Q: What does PBEsol give for a Ta-on-Ti substitution in LiNbO3-type magnesium metatitanate (R3c) (1 in 8)?
A: The net spin moment of the cell is 0.999 μB and the largest spin moment on one atom is 0.158 μB.

Task: estimate the r2SCAN result for Co6Al5CdSi3 (P31m) (middle pair).
Answer: density of states within about 0.4 eV of the Fermi level 0.602 states/eV per atom

Task: estimate the r2SCAN result for CsTlCdTiO4 (I-4).
Answer: median energy of the optical transitions 7.030 eV

Task: estimate the PBEsol result for the Ba2As(1 0 0) surface (I4/mmm) (4.9 Å film).
Answer: surface energy 0.28 J/m2

Q: What does TM give for a neutral N vacancy defect (site 3 of 5) in Ta3W5C3N5 (Pm) (32-atom cell)?
A: The density of states within about 0.4 eV of the Fermi level is 0.420 states/eV per atom.

Q: What does vdW-DF-C09 give for the (001) surface of AgPbAsS3 (P21/c) (10.8 Å film)?
A: The ionization potential is 5.35 eV.

Q: What does LDA give for NiPbF6 (R-3)?
A: The largest spin moment on one atom is 1.615 μB.

Task: estimate the AM05 result for Ti2NbWCu2 (P4mm).
Answer: density of states within about 0.4 eV of the Fermi level 0.744 states/eV per atom and energy of mixing from TiWCu and TiNbCu in the P4/nmm structure 5.132 meV/atom

Q: What does PBEsol+DMFT give for a neutral Cu-on-Mn antisite defect in A-site-ordered perovskite GdMn4Cu3O12 (40-atom cell)?
A: The largest lasting moment of a d shell in the paramagnet is 2.931 μB and the largest instantaneous moment of a d shell is 3.116 μB.

Q: What does r2SCAN give for Ta substituting for Nb (site 2 of 2) in AlNbO4 (P2) (16.7% Ta)?
A: The lattice constant a is 5.921 Å, the lattice constant b is 5.327 Å, the lattice constant c is 9.630 Å, the mean distance from the doped site to its 4 nearest neighbours is 1.845 Å and the change in volume per atom is -0.129 %.

Task: estimate the r2SCAN result for the (001) surface of AuBiTe (P213) (13.8 Å film).
Answer: surface energy 0.28 J/m2

Q: What does r2SCAN+D3(BJ) give for a Bi-on-Zr substitution (next to 6 Te) in Zr3Se2Te4 (P-3m1) (1 in 12)?
A: The density of states within about 0.4 eV of the Fermi level is 0.259 states/eV per atom.